r²SCAN with HSE06 band edges gives niobium on the titanium site in orthorhombic titanium tin oxide (TiSn₃O₈) in Immm, orthorhombic (remark: further charges may be stable) a no. of unpaired electrons for defect charge +1 of 0.00 and a no. of unpaired electrons for defect charge 0 of 1. r²SCAN with HSE06 band edges predicts that a missing nitrogen atom in orthorhombic Mg₂GaPN₄ in Pmn2₁, orthorhombic (site 4b at 0.22 0.81 0.09) (remark: further charges may be stable) has a no. of unpaired electrons for defect charge +3 of 0.00, a no. of unpaired electrons for defect charge +2 of 1, a no. of unpaired electrons for defect charge +1 of 0.00, a no. of unpaired electrons for defect charge 0 of 1 and a no. of unpaired electrons for defect charge -1 of 0.00. r²SCAN with HSE06 band edges predicts that lithium on the calcium site in monoclinic calcium aluminum nitride (Ca₃Al₂N₄) in C2/c, monoclinic (site 4e at 0 0.1 0.25) has a no. of unpaired electrons for defect charge +2 of 1, a no. of unpaired electrons for defect charge +1 of 0.00, a no. of unpaired electrons for defect charge 0 of 1 and a no. of unpaired electrons for defect charge -1 of 0.00. r²SCAN with HSE06 band edges predicts that a lanthanum self-interstitial in monoclinic lanthanum gallium nitride (La₂GaN₃) in C2/c, monoclinic (remark: further charges may be stable) has a no. of unpaired electrons for defect charge +3 of 0.00 and a no. of unpaired electrons for defect charge +2 of 1. r²SCAN with HSE06 band edges gives cerium on the zinc site in rhombohedral Zn₂SeS in R3m, rhombohedral (site 3a at 0 0 0.49) (remark: further charges may be stable) a no. of unpaired electrons for defect charge +1 of 1 and a no. of unpaired electrons for defect charge 0 of 2. r²SCAN with HSE06 band edges gives a missing oxygen atom in benitoite-type BaSi₄O₉ (site 12l at 0.11 0.44 0.11) (remark: further charges may be stable) a no. of unpaired electrons for defect charge +2 of 0.00, a no. of unpaired electrons for defect charge +1 of 1 and a no. of unpaired electrons for defect charge 0 of 0.00. r²SCAN with HSE06 band edges predicts that Li vacancy in Li3BO3 in P21/c (site 4e at 0.22 0.02 0.89) (remark: further charges may be stable) has a no. of unpaired electrons for defect charge 0 of 1 and a no. of unpaired electrons for defect charge -1 of 0.00. r²SCAN with HSE06 band edges gives N on O's site in BaZn2(AsO4)2 in P21/c (site 4e at 0.24 0.08 0.82) a no. of unpaired electrons for defect charge +1 of 2, a no. of unpaired electrons for defect charge 0 of 1 and a no. of unpaired electrons for defect charge -1 of 0.00. r²SCAN with HSE06 band edges predicts that carbon on the oxygen site in tetragonal lanthanum palladium oxide (La₂Pd₂O₅) in P4₂/m, tetragonal (site 8k at 0.2 0.59 0.24) has a no. of unpaired electrons for defect charge +2 of 0.00, a no. of unpaired electrons for defect charge 0 of 0.00 and a no. of unpaired electrons for defect charge -1 of 1. r²SCAN+rVV10 with HSE06 band edges gives carbon on the sulfur site in 2H-WS₂ in P6₃/mmc, hexagonal (remark: further charges may be stable) a no. of unpaired electrons for defect charge 0 of 0.00 and a no. of unpaired electrons for defect charge -1 of 1. r²SCAN with HSE06 band edges gives carbon on the oxygen site in yavapaiite-type BaGe(PO₄)₂ (site 8j at 0.02 0.25 0.32) (remark: further charges may be stable) a no. of unpaired electrons for defect charge +4 of 0.00, a no. of unpaired electrons for defect charge +2 of 0.00, a no. of unpaired electrons for defect charge 0 of 2, a no. of unpaired electrons for defect charge -1 of 1 and a no. of unpaired electrons for defect charge -2 of 0.00. r²SCAN with HSE06 band edges predicts that a missing strontium atom in monoclinic Sr₂SiO₄ (site 4e at 0.31 0.16 0.08) (remark: further charges may be stable) has a no. of unpaired electrons for defect charge 0 of 0.00, a no. of unpaired electrons for defect charge -1 of 1 and a no. of unpaired electrons for defect charge -2 of 0.00. r²SCAN with HSE06 band edges gives a hafnium self-interstitial in monoclinic Hf₃O₃N₂ in Cm, monoclinic a no. of unpaired electrons for defect charge +4 of 0.00, a no. of unpaired electrons for defect charge +3 of 1, a no. of unpaired electrons for defect charge +2 of 0.00, a no. of unpaired electrons for defect charge 0 of 0.00, a no. of unpaired electrons for defect charge -1 of 1 and a no. of unpaired electrons for defect charge -2 of 0.00. r²SCAN with HSE06 band edges predicts that Zn vacancy in Cu2ZnSiTe2S2 in C2 has a no. of unpaired electrons for defect charge 0 of 0.00, a no. of unpaired electrons for defect charge -1 of 1 and a no. of unpaired electrons for defect charge -2 of 0.00. r²SCAN with HSE06 band edges predicts that oxygen on the tellurium site in orthorhombic CoGeTe in Pbca, orthorhombic has a no. of unpaired electrons for defect charge +1 of 1, a no. of unpaired electrons for defect charge 0 of 0.00 and a no. of unpaired electrons for defect charge -1 of 1. r²SCAN+rVV10 with HSE06 band edges gives F on Te's site in ZnBeTe2 in Pmn21 (site 2a at 0 0.1 0.38) a no. of unpaired electrons for defect charge +1 of 0.00, a no. of unpaired electrons for defect charge -1 of 0.00, a no. of unpaired electrons for defect charge -2 of 1 and a no. of unpaired electrons for defect charge -3 of 0.00.